Computed values

zinc monoxide, Cr$_\text{Zn}$, charge +2, spin 1, about C3v symmetry, nucleus: Zn with 4 O at 1.93 to 2.13 Å, 3.27 Å from the atom with the most spin, mean of 3 alike by HSE06 hybrid DFT => ⁶⁷Zn electric quadrupole coupling e²qQ/h 27.6 MHz, EFG asymmetry parameter η 0.12, Voronoi spin population of the atom 0.003 electrons, PAW-sphere s spin population of the atom 0.001 electrons, l = 1 component of the spin population in the atom's PAW sphere 0.002 electrons